Within r2SCAN, CuPSe [Pnma] is found to have a bulk modulus B_0 of 77 GPa.
GaMn6V5 [Immm] was studied in r2SCAN, where its bulk modulus B_0 equals 87 GPa.
La2H4Se [P-3m1] was studied in r2SCAN, where its bulk modulus B_0 equals 67 GPa.
Within r2SCAN, InAuTe2 [I-42m] is found to have a bulk modulus B_0 of 19 GPa.
Within r2SCAN, SnLa2As [Cmcm] is found to have a bulk modulus B_0 of 62 GPa.
RbPdCd3 [R-3m] was studied in r²SCAN+rVV10, where its bulk modulus B_0 equals 40 GPa.
Within r²SCAN+rVV10, Sb2OSe2 [C2/m] is found to have a bulk modulus B_0 of 30 GPa.
Al2Cu4La [Pnma] was studied in r2SCAN, where its bulk modulus B_0 equals 106 GPa.
PdSe2O5 [C2/c] was studied in r²SCAN+rVV10, where its bulk modulus B_0 equals 29 GPa.
Ta4C2N [R-3m] was studied in PBEsol, where its bulk modulus B_0 equals 298 GPa.
Within r2SCAN, Rh5Ti2Sc2Ca [P4/mmm] is found to have a bulk modulus B_0 of 138 GPa.
barium hexatitanate [P-1] was studied in r2SCAN, where its bulk modulus B_0 equals 137 GPa.
In2Eu [P6_3/mmc] was studied in r2SCAN, where its bulk modulus B_0 equals 44 GPa.
Within r2SCAN, ErMnSi [Pnma] is found to have a bulk modulus B_0 of 89 GPa.
Within r²SCAN+U, CoTeO4 [P21/c] is found to have a bulk modulus B_0 of 160 GPa.
Within r2SCAN, NiFeZr2Sb2 [R3m] is found to have a bulk modulus B_0 of 139 GPa.
vulcanite (CuTe) [Pmmn] was studied in LDA, where its bulk modulus B_0 equals 34 GPa.
Within r2SCAN, Y2In [P63/mmc] is found to have a bulk modulus B_0 of 57 GPa.
ZrOSe [P213] was studied in r2SCAN, where its bulk modulus B_0 equals 133 GPa.
TcZr7O16 [P1] was studied in r2SCAN, where its bulk modulus B_0 equals 156 GPa.
PdSc2Ge [P2_1/m] was studied in r2SCAN, where its bulk modulus B_0 equals 102 GPa.
PuCdO4 [C2/m] was studied in r2SCAN, where its bulk modulus B_0 equals 153 GPa.
Within r2SCAN, TlRb3O3 [P2_1/c] is found to have a bulk modulus B_0 of 34 GPa.
TaCuRb2Te4 [Fddd] was studied in r²SCAN+rVV10, where its bulk modulus B_0 equals 19 GPa.
Within r²SCAN+U, NiBiO4 [I4_1md] is found to have a bulk modulus B_0 of 146 GPa.
Within r2SCAN, YCu6In6 [Immm] is found to have a bulk modulus B_0 of 98 GPa.
Within r²SCAN+rVV10, SnY3Se2 [C2/c] is found to have a bulk modulus B_0 of 72 GPa.
GaTi8C4 [I4/m] was studied in r2SCAN, where its bulk modulus B_0 equals 152 GPa.
AlZnAsS [Pmn2_1] was studied in r²SCAN+rVV10, where its bulk modulus B_0 equals 77 GPa.
Zn2PdTi3 [P4mm] was studied in PBEsol, where its bulk modulus B_0 equals 139 GPa.
ScCu2ErTe4 [P3m1] was studied in r²SCAN+rVV10, where its bulk modulus B_0 equals 61 GPa.
ZnCu2GeTe3S [Cm] was studied in r2SCAN, where its bulk modulus B_0 equals 59 GPa.